Computed values

Within DFT (PBEsol), hexagonal dinickel phosphide is found to have a mean density of states in a window of roughly ±0.2 eV centred on E_F of 0.637 states/eV per atom.

A 2D sheet of vanadium ditelluride was studied in DFT (PBEsol) (remark: doubtful), where its mean density of states in a window of roughly ±0.2 eV centred on E_F equals 0.811 states/eV per atom and its spin polarization ratio near the Fermi energy equals -17.01 %.

Within optB86b-vdW, ZnSnSSe [Amm2] (at 6 GPa) is found to have a mean density of states in a window of roughly ±0.2 eV centred on E_F of 0.258 states/eV per atom and a mean Fermi velocity ⟨v_F⟩ of 5.273 10⁵ m/s.

Within r2SCAN meta-GGA, Ag [I4/mmm] is found to have a mean density of states in a window of roughly ±0.2 eV centred on E_F of 0.259 states/eV per atom and a mean Fermi velocity ⟨v_F⟩ of 14.82 10⁵ m/s.

Within PW91, L12 AuCu₃ [Pm3̄m] (at 8 GPa) is found to have a mean density of states in a window of roughly ±0.2 eV centred on E_F of 0.257 states/eV per atom.

ordered Ta₁.₅Nb₁.₅C₂ [P3m1] was studied in r2SCAN meta-GGA (remark: doubtful: the average over energy may be far from the value at the Fermi level itself, and can even change the other way), where its mean density of states in a window of roughly ±0.2 eV centred on E_F equals 0.583 states/eV per atom.

Within r2SCAN meta-GGA, Lu₂NiSiS₆ [P4/mmm] is found to have a mean density of states in a window of roughly ±0.2 eV centred on E_F of 0.348 states/eV per atom.

Within LAK, CdHgPF [P6̄m2] is found to have a mean density of states in a window of roughly ±0.2 eV centred on E_F of 0.120 states/eV per atom.